First-principles data

Compound; Space group; Functional; Remark; Result
NiNb4C2S4; P2/m; r2SCAN; -; "second-order elastic constant C11 283 GPa; second-order elastic constant C12 72.6 GPa; second-order elastic constant C13 76.9 GPa; second-order elastic constant C22 288 GPa; second-order elastic constant C23 83.1 GPa; second-order elastic constant C33 200 GPa"
Ba13Sr3; Amm2; r2SCAN; -; "second-order elastic constant C11 19.0 GPa; second-order elastic constant C12 2.2 GPa; second-order elastic constant C13 8.7 GPa; second-order elastic constant C22 19.1 GPa; second-order elastic constant C23 2.1 GPa; second-order elastic constant C33 19.2 GPa"
Pd3Te; Fm-3m; r2SCAN; -; "second-order elastic constant C11 150 GPa; second-order elastic constant C12 144 GPa; second-order elastic constant C44 54.4 GPa"
MnP4O12; P21; r²SCAN+U; -; "second-order elastic constant C11 109 GPa; second-order elastic constant C12 26.8 GPa; second-order elastic constant C13 21.6 GPa; second-order elastic constant C22 110 GPa; second-order elastic constant C23 3.4 GPa; second-order elastic constant C33 38.0 GPa"
MnVTe4; P2/m; r²SCAN+rVV10; -; "second-order elastic constant C44 28.9 GPa; second-order elastic constant C55 12.4 GPa; second-order elastic constant C66 13.1 GPa; second-order elastic constant C15 0.1 GPa; second-order elastic constant C25 -6.4 GPa; second-order elastic constant C35 7.2 GPa"
RuPd4Pt5; P4/mmm; r2SCAN; -; "second-order elastic constant C11 372 GPa; second-order elastic constant C12 153 GPa; second-order elastic constant C13 193 GPa; second-order elastic constant C33 298 GPa; second-order elastic constant C44 84.5 GPa; second-order elastic constant C66 59.2 GPa"
Sc3CS2; C2/m; r2SCAN; -; "second-order elastic constant C11 241 GPa; second-order elastic constant C12 57.6 GPa; second-order elastic constant C13 66.7 GPa; second-order elastic constant C22 242 GPa; second-order elastic constant C23 65.5 GPa; second-order elastic constant C33 221 GPa"
Hf2Ti3In2; C2/m; r2SCAN; -; second-order elastic constant C46 -14.7 GPa
C10H10N4; P-1; r²SCAN+rVV10; -; "second-order elastic constant C45 -7.0 GPa; second-order elastic constant C46 2.6 GPa; second-order elastic constant C56 -0.5 GPa"
pyrochlore Y2Hf2O7; Fd-3m; r2SCAN; -; "second-order elastic constant C11 331 GPa; second-order elastic constant C12 108 GPa; second-order elastic constant C44 97.8 GPa"
Ruddlesden-Popper Sr2SnO4; I4/mmm; r2SCAN; -; "second-order elastic constant C11 238 GPa; second-order elastic constant C12 49.1 GPa; second-order elastic constant C13 79.8 GPa; second-order elastic constant C33 247 GPa; second-order elastic constant C44 65.4 GPa; second-order elastic constant C66 62.8 GPa"
LaAgP2Se6; P-31c; r²SCAN+rVV10; -; "second-order elastic constant C11 51.8 GPa; second-order elastic constant C12 27.7 GPa; second-order elastic constant C13 10.3 GPa; second-order elastic constant C33 26.8 GPa; second-order elastic constant C44 6.2 GPa; second-order elastic constant C15 -3.2 GPa"
CuZn(SeO3)2; P21/c; r2SCAN; -; "second-order elastic constant C44 46.0 GPa; second-order elastic constant C55 54.1 GPa; second-order elastic constant C66 31.3 GPa; second-order elastic constant C15 -9.3 GPa; second-order elastic constant C25 1.4 GPa; second-order elastic constant C35 -15.5 GPa"
La2Ir2Si2C; C2/m; r2SCAN; -; second-order elastic constant C46 5.1 GPa
TaCo2B3; Pnma; r2SCAN; -; "second-order elastic constant C11 545 GPa; second-order elastic constant C12 176 GPa; second-order elastic constant C13 141 GPa; second-order elastic constant C22 468 GPa; second-order elastic constant C23 199 GPa; second-order elastic constant C33 567 GPa"
CrAu4; I4/m; r2SCAN; -; second-order elastic constant C16 -15.9 GPa
Y6Ga2S; P21/c; r2SCAN; -; "second-order elastic constant C44 47.6 GPa; second-order elastic constant C55 32.8 GPa; second-order elastic constant C66 40.3 GPa; second-order elastic constant C15 -0.2 GPa; second-order elastic constant C25 -3.5 GPa; second-order elastic constant C35 6.9 GPa"
Ca3Mg2In4; C2/m; r2SCAN; -; "second-order elastic constant C44 26.4 GPa; second-order elastic constant C55 25.1 GPa; second-order elastic constant C66 36.4 GPa; second-order elastic constant C15 -9.6 GPa; second-order elastic constant C25 -2.0 GPa; second-order elastic constant C35 -8.6 GPa"
RuAsSe; P21/c; r2SCAN; -; "second-order elastic constant C11 288 GPa; second-order elastic constant C12 73.2 GPa; second-order elastic constant C13 73.3 GPa; second-order elastic constant C22 345 GPa; second-order elastic constant C23 63.0 GPa; second-order elastic constant C33 298 GPa"
Mn2Fe2Ni2GaAl; P-4m2; r2SCAN; -; "second-order elastic constant C11 291 GPa; second-order elastic constant C12 39.9 GPa; second-order elastic constant C13 127 GPa; second-order elastic constant C33 203 GPa; second-order elastic constant C44 126 GPa; second-order elastic constant C66 46.0 GPa"
Zr3Sb; I-4; r2SCAN; -; "second-order elastic constant C11 177 GPa; second-order elastic constant C12 92.2 GPa; second-order elastic constant C13 64.8 GPa; second-order elastic constant C33 194 GPa; second-order elastic constant C44 51.9 GPa; second-order elastic constant C66 51.7 GPa"
LaRuGe2; P21/m; r2SCAN; -; "second-order elastic constant C11 204 GPa; second-order elastic constant C12 73.6 GPa; second-order elastic constant C13 70.9 GPa; second-order elastic constant C22 160 GPa; second-order elastic constant C23 69.3 GPa; second-order elastic constant C33 201 GPa"
Y8Si3PTe4; R-3m; r²SCAN+rVV10; -; "second-order elastic constant C11 129 GPa; second-order elastic constant C12 34.2 GPa; second-order elastic constant C13 45.5 GPa; second-order elastic constant C33 117 GPa; second-order elastic constant C44 57.5 GPa; second-order elastic constant C14 -17.8 GPa"
Fe(TeO3)F; P21/c; r²SCAN+U; -; "second-order elastic constant C44 45.1 GPa; second-order elastic constant C55 47.9 GPa; second-order elastic constant C66 31.7 GPa; second-order elastic constant C15 -2.2 GPa; second-order elastic constant C25 6.3 GPa; second-order elastic constant C35 -2.0 GPa"
Pd5AuBi4; I4; r2SCAN; elastically unstable; second-order elastic constant C16 -28.9 GPa
Zr3CoN; Cmcm; r2SCAN; -; "second-order elastic constant C44 64.6 GPa; second-order elastic constant C55 106 GPa; second-order elastic constant C66 94.7 GPa"
Co2HfIn; Fm-3m; r2SCAN; -; "second-order elastic constant C11 245 GPa; second-order elastic constant C12 96.3 GPa; second-order elastic constant C44 107 GPa"
LiAsO3; C2/c; r2SCAN; -; "second-order elastic constant C44 46.7 GPa; second-order elastic constant C55 35.4 GPa; second-order elastic constant C66 25.6 GPa; second-order elastic constant C15 18.3 GPa; second-order elastic constant C25 7.3 GPa; second-order elastic constant C35 -0.8 GPa"
Sr2PdAs2; C2/m; r²SCAN+rVV10; -; second-order elastic constant C46 -2.3 GPa
NiSnTeO6; P-31c; r²SCAN+U; -; "second-order elastic constant C11 342 GPa; second-order elastic constant C12 139 GPa; second-order elastic constant C13 138 GPa; second-order elastic constant C33 267 GPa; second-order elastic constant C44 129 GPa; second-order elastic constant C15 1.9 GPa"
MnHfF6; R-3; r²SCAN+U; -; "second-order elastic constant C11 27.8 GPa; second-order elastic constant C12 -18.0 GPa; second-order elastic constant C13 8.3 GPa; second-order elastic constant C33 45.7 GPa; second-order elastic constant C44 25.1 GPa; second-order elastic constant C14 -13.3 GPa"
Ba8PdPt2In; P2/m; r2SCAN; -; "second-order elastic constant C11 26.7 GPa; second-order elastic constant C12 16.0 GPa; second-order elastic constant C13 16.6 GPa; second-order elastic constant C22 35.0 GPa; second-order elastic constant C23 15.5 GPa; second-order elastic constant C33 26.9 GPa"